Calculated properties

## free-standing Hf₀.₅Zr₀.₅O₂ slab (parent phase: polar orthorhombic Pca21, orientation: (011), cation layers: 8), polar axis: c, ordering: alternate Hf/Zr planes, positive face: F⁻ added, negative face: O → F, count on each face: 2 per 37 Å² cell
r²SCAN on r²SCAN+rVV10 geometries results
remark: not checked against measurements
energy of the crystal that it was cut from relative to the bulk monoclinic (P21/c) phase: 54.6 meV per cation

## free-standing HfO₂ slab (parent phase: polar orthorhombic Pca21, orientation: (011), cation layers: 8), bare slab, polar direction along c
HSE06 on r²SCAN+rVV10 geometries results
remark: not checked against measurements
energy of the crystal that it was cut from relative to the bulk monoclinic (P21/c) phase: 72.4 meV per cation